Simulation summary

* pair of neutral As and Au atoms in vacuum, state: lowest found, ratio: interaction energy / unscreened nuclear repulsion energy: scalar-relativistic r²SCAN (remark: not checked against measurements) ratio of the interatomic potential to the unscreened nuclear Coulomb repulsion at 0.8 Å 0.0117, ratio of the interatomic potential to the unscreened nuclear Coulomb repulsion at 0.9 Å 0.00815, ratio of the interatomic potential to the unscreened nuclear Coulomb repulsion at 1 Å 0.00566, ratio of the interatomic potential to the unscreened nuclear Coulomb repulsion at 1.1 Å 0.00386, ratio of the interatomic potential to the unscreened nuclear Coulomb repulsion at 1.2 Å 0.00260, ratio of the interatomic potential to the unscreened nuclear Coulomb repulsion at 1.3 Å 0.00174
* rutile TiO2 with 2 Y for Ti and 1 O vacancy in 8 formula units, lowest arrangement found, (101) film clamped to the lattice of IrO2, space group P1, the ideal rutile cell's axes: r²SCAN+rVV10 (remark: not checked against measurements; the rutile cell is partly reconstructed; the cell is polar, so this may be a frozen ferroelectric's response; undoped rutile TiO2 comes out much too soft; includes local shifts around the defects) ionic polarization calculated from formal charges 30.1 μC/cm²